Calculated properties

According to optB88-vdW//rev-vdW-DF2, the elementary step TiCl3* + * → TiCl2* + Cl* on Al3Ti(110) with Al termination (remark: this method puts whole depositions too far uphill) has a reaction energy with each species adsorbed separately of 0.28 eV.

According to ωB97M-V//ωB97X-D3(BJ), electron-impact ion-pair formation from gas-phase PH2(NH2) giving PH(NH2)⁺ and H⁻ (remark: not checked against measurements) has a 0 K thermochemical threshold energy of 9.71 eV.

At the ωB97M-V//ωB97X-D3(BJ) level, the gas-phase abstraction Ru(C6H6)(chd) + NH2 → Ru(cyclo[CH2CHCHCHCHCH])(C6H6) + NH3 (chd: 1,3-cyclohexadiene) shows an Eckart-barrier tunneling enhancement factor at the highest saddle point at 100 °C of 2.7, an Eckart-barrier tunneling enhancement factor at the highest saddle point at 200 °C of 1.9, an Eckart-barrier tunneling enhancement factor at the highest saddle point at 300 °C of 1.6 and an Eckart-barrier tunneling enhancement factor at the highest saddle point at 400 °C of 1.4.

According to scalar-relativistic LDA, an isolated pair of neutral Ga and Cd atoms (lowest electronic state found, classical scattering by the repulsive part of the potential, by centre-of-mass energy) (remark: not checked against measurements) has a momentum-transfer cross section at 100 eV of 4.43 Å², a momentum-transfer cross section at 300 eV of 2.85 Å², a momentum-transfer cross section at 1000 eV of 1.54 Å² and a momentum-transfer cross section at 3000 eV of 0.819 Å².